DFT results

Ga3AlP4 (P-43m), interstitial Ta, an ordered alloy by DD-RSH-CAM (remark: a lower state may be missing; a further charge may be stable; this method missed its lab check) → lowest stable net charge -1 e
zinc-blende gallium(III) phosphide, Pt atom occupying a Ga lattice site by r2SCAN with HSE06 band edges (remark: a charge may not be stable) → lowest stable net charge -3 e
Al₇BN₈ (Cm), Cr atom occupying a B lattice site, an ordered alloy by r2SCAN with HSE06 band edges (remark: the carriers may be the host's own; a charge may not be stable; this method missed its lab check) → lowest stable net charge -2 e
MgZn₇Se₈ (F4̄3m), Ir atom occupying a Zn lattice site, an ordered alloy, on the 4b site with 4 Se neighbours at a mean 2.47 Å by HSE → lowest stable net charge -1 e
ordered inverse spinel zinc orthostannate (P4₁22), Ti atom occupying a Zn lattice site, on the 4a site with 6 O neighbours at a mean 2.13 Å by DD-RSH-CAM (remark: a lower state may be missing; a further charge may be stable; this method missed its lab check) → lowest stable net charge 0.00 e
MgZn3Se4 (P-43m), Nb on Mg's site, an ordered alloy by HSE → lowest stable net charge 0.00 e
ScAl7N8 (Cm), interstitial Au, an ordered alloy by HSE (remark: a lower state may be missing; a charge may not be stable; this method missed its lab check) → lowest stable net charge -3 e
3R-MoS2 (R3m), Bi on Mo's site by DD-RSH-CAM (remark: a charge may not be stable; this method missed its lab check) → lowest stable net charge -2 e